Computed values

- ordered In0.5Ga0.5S (P-3m1): PBE+D3(BJ) a 3.728 Å, c lattice constant 15.85 Å
- InScNBi (P3m1): PBE a 3.588 Å, c lattice constant 8.171 Å, calculated density 6.978 g/cm³, average nearest-neighbour interatomic distance 2.302 Å, shortest interatomic contact 2.006 Å
- BiIn2 (P63/mmc): PBE a 5.499 Å, c lattice constant 6.754 Å, calculated density 8.236 g/cm³, average nearest-neighbour interatomic distance 3.242 Å, shortest interatomic contact 3.175 Å [experimental value: a = 5.496, c = 6.579 Å (C7)]
- PbSn2Si (P21/m), gallium dopant on a lead site, 1 in 8: r2SCAN a 7.820 Å, b-axis length 4.427 Å, c lattice constant 7.832 Å, average of the 4 shortest interatomic distances from the doping site 2.610 Å, relative change in volume per atom -2.066 %
- SiC (I4/mmm), under +2% of biaxial strain in the (001) plane: PBEsol a 2.912 Å, c lattice constant 3.988 Å
- LiSbS2 (C2/c), tin dopant on an antimony site, under +0.5% of biaxial strain in the (100) plane ({112} on the underlying tetragonal axes), 25% Sn: PBEsol a 7.567 Å, b-axis length 7.634 Å, c lattice constant 6.617 Å, average of the 6 shortest interatomic distances from the doping site 2.711 Å, relative change in volume per atom -0.476 %
- WMo3 (P4/mmm): PBE a 3.166 Å, c lattice constant 6.334 Å, calculated density 12.34 g/cm³, average nearest-neighbour interatomic distance 2.741 Å, shortest interatomic contact 2.740 Å
- Cs2AgBiCl6 double perovskite (Fm-3m): PBE a 10.94 Å [experimental value: a = 10.777 Å (double perovskite)]